Simulation summary

CrFe3 (Pm-3n, No. 223) by PET-OMat-S (machine-learned potential) => shear modulus (Hill average) 96.11 GPa, Young's modulus (Hill average) 251.1 GPa, elastic constant C11 424.5 GPa, elastic constant C12 111.5 GPa, elastic constant C44 68.59 GPa, Poisson's ratio (Hill average) 0.306
Ta4Mo3 (R3m, No. 160) by EAM (force field) => shear modulus (Hill average) 87.32 GPa, Young's modulus (Hill average) 231.3 GPa, energy relative to the C2/m structure -11.77 meV/atom, Poisson's ratio (Hill average) 0.325, longitudinal speed of sound in a polycrystal 4.860 km/s, transverse speed of sound in a polycrystal 2.476 km/s
PbTe (lead telluride) (Cmcm, No. 63) by GFN1-xTB (tight binding) => shear modulus (Hill average) 40.07 GPa, Young's modulus (Hill average) 105.0 GPa, energy relative to the NiAs type structure 3.77 meV/atom, Poisson's ratio (Hill average) 0.311, longitudinal speed of sound in a polycrystal 3.979 km/s, transverse speed of sound in a polycrystal 2.085 km/s [experiment: PbTe (Fm-3m): shear modulus 22.6 GPa, Poisson's ratio 0.28 (300 K, ultrasonic pulse-echo), longitudinal speed of sound 2910 m/s (300 K, ultrasonic pulse-echo); PbTe (rock salt, Fm-3m): Young's modulus 54.1 GPa (ultrasonic sound velocity); PbTe (rock-salt, Fm-3m): transverse speed of sound 1610 m/s (ultrasonic)]
SrTlO6Br (P312, No. 149) by r2SCAN meta-GGA => shear modulus (Hill average) 34.53 GPa, Young's modulus (Hill average) 91.33 GPa, elastic constant C11 176.7 GPa, elastic constant C12 107.9 GPa, elastic constant C13 46.50 GPa, elastic constant C33 92.40 GPa
Zr8Ir5RhPd2 (Cm, No. 8) by PET-OMat-S (machine-learned potential) => shear modulus (Hill average) 48.86 GPa, Young's modulus (Hill average) 133.2 GPa, Poisson's ratio (Hill average) 0.363, longitudinal speed of sound in a polycrystal 4.528 km/s, transverse speed of sound in a polycrystal 2.097 km/s, elastic Debye temperature 264.7 K
Mg2HgZnTe4 (Cm, No. 8) by PET-OMAD-S (machine-learned potential) => shear modulus (Hill average) 12.85 GPa, Young's modulus (Hill average) 34.65 GPa, Poisson's ratio (Hill average) 0.348, longitudinal speed of sound in a polycrystal 3.222 km/s, transverse speed of sound in a polycrystal 1.556 km/s, elastic Debye temperature 163.6 K
LaPb2BiO6 (R-3) by PET-OMat-S (machine-learned potential) => shear modulus (Hill average) 34.19 GPa, Young's modulus (Hill average) 88.45 GPa, elastic constant C11 124.8 GPa, elastic constant C12 68.98 GPa, elastic constant C13 41.15 GPa, elastic constant C33 101.4 GPa
LiZn2GaS4 (I-42m) by MACE-MPA-0+D3(BJ) (machine-learned potential) => shear modulus (Hill average) 27.35 GPa, Young's modulus (Hill average) 72.15 GPa, elastic constant C11 86.24 GPa, elastic constant C12 53.84 GPa, elastic constant C13 58.04 GPa, elastic constant C33 85.74 GPa
WRu (Pmma, No. 51) by PET-OMat-S (machine-learned potential) => shear modulus (Hill average) 76.82 GPa, Young's modulus (Hill average) 211.2 GPa, Poisson's ratio (Hill average) 0.375, longitudinal speed of sound in a polycrystal 4.938 km/s, transverse speed of sound in a polycrystal 2.208 km/s, elastic Debye temperature 300.6 K
Co2PdPtFe8 (C2/m, No. 12) by EAM (force field) => shear modulus (Hill average) 76.96 GPa, Young's modulus (Hill average) 203.8 GPa, Poisson's ratio (Hill average) 0.324, longitudinal speed of sound in a polycrystal 5.383 km/s, transverse speed of sound in a polycrystal 2.748 km/s, elastic Debye temperature 403.1 K
Ta2TiVC3 (Cm, No. 8) by PET-OMat-S (machine-learned potential) => shear modulus (Hill average) 150.2 GPa, Young's modulus (Hill average) 368.0 GPa, Poisson's ratio (Hill average) 0.225, longitudinal speed of sound in a polycrystal 6.514 km/s, transverse speed of sound in a polycrystal 3.881 km/s, elastic Debye temperature 561.6 K
ScPdNS (P4/mmm, No. 123) by PET-OMat-S (machine-learned potential) => shear modulus (Hill average) 58.68 GPa, Young's modulus (Hill average) 155.2 GPa, elastic constant C11 301.7 GPa, elastic constant C12 142.0 GPa, elastic constant C13 50.19 GPa, elastic constant C33 248.2 GPa
Sc3Rh4Zn (R-3m, No. 166) by PET-OMat-S (machine-learned potential) => shear modulus (Hill average) 58.74 GPa, Young's modulus (Hill average) 154.6 GPa, elastic constant C11 220.6 GPa, elastic constant C12 102.9 GPa, elastic constant C13 96.94 GPa, elastic constant C33 227.6 GPa
MgCdMn2Te4 (R3m, No. 160) by HSE06 hybrid DFT (remark: not the ground state) => shear modulus (Hill average) 13.58 GPa, Young's modulus (Hill average) 36.54 GPa, elastic constant C11 61.71 GPa, elastic constant C12 30.84 GPa, elastic constant C13 26.57 GPa, elastic constant C33 62.58 GPa
V6Pb2O (P-3m1) by PET-MAD-S 1.6 (machine-learned potential) => shear modulus (Hill average) 42.16 GPa, Young's modulus (Hill average) 114.4 GPa, elastic constant C11 162.6 GPa, elastic constant C12 105.0 GPa, elastic constant C13 108.4 GPa, elastic constant C33 249.3 GPa
Cd3Zn3SeTe5 (P3m1) by Stillinger-Weber (force field) => shear modulus (Hill average) 22.03 GPa, Young's modulus (Hill average) 57.71 GPa, elastic constant C11 81.48 GPa, elastic constant C12 37.22 GPa, elastic constant C13 33.15 GPa, elastic constant C33 85.64 GPa